Task: estimate the mBEEF result for Sc$_{4}$InSnC$_{2}$ (No. 187).
Answer: density of states within about 0.4 eV of the Fermi energy 0.346 states/eV per atom

Task: estimate the LDA result for Cs$_{4}$OBr$_{2}$ (No. 139) (remark: doubtful: it includes the strain energy of another functional's geometry).
Answer: E$_{form}$ -1.7 eV per atom

Task: estimate the HSEsol result for a substitutional Pd impurity at the Ag site (Pd$_\text{Ag}$) (next to 8 Ag and 4 Ga) in Ag$_{6}$GaSn (No. 123) (substitution level 1/24).
Answer: density of states within about 0.4 eV of the Fermi energy 0.259 states/eV per atom

Task: estimate the SOGGA11 result for a substitutional N impurity at the O site (N$_\text{O}$) (site 4 of 8) in HfNb$_{2}$TiO$_{8}$ (No. 6) (substitution level 1/16).
Answer: density of states within about 0.4 eV of the Fermi energy 0.191 states/eV per atom